Na2LiBiO4 in Fmmm | r2SCAN (remark: doubtful: the cell and its end members may not have kept one structure) | excess enthalpy over a mechanical mixture of I4/mmm Li₃BiO₄ and I4/mmm Na₃BiO₄: 21.93 meV atom⁻¹